Crystal, Theory, Remark, Calculated gap without tail states [eV]
glassy Sb₂₄Ge₅Se₅₃.₂Te₁₇.₈, HSE, a learned potential made the glass, 1.744
amorphous Sb17Se83, HSE, a learned potential made the glass; the network and its density may be an artifact of the potential, 2.098
glassy Sb₁₃As₁₁Si₆S₅₃.₉Se₁₆.₁, HSE, a learned potential made the glass; the network and its density may be an artifact of the potential, 2.604
glassy Sb₂₄S₇₆, HSE, a learned potential made the glass; the network and its density may be an artifact of the potential, 2.502
amorphous Sb22Ge12S44.2Se21.8, HSE, a learned potential made the glass, 2.656